Q: What does LDA give for Al0.75Sc0.25N (wurtzite), Ga content 8.33% of cation sites ((0001) film, equibiaxial strain -3%, one SQS realization (Al32Sc12Ga4N48), single polarization domain) (remark: the same calculation in r2SCAN+rVV10 missed its lab check)?
A: The effective d33 of a film clamped by its substrate, along the film normal is 4.33 pm/V.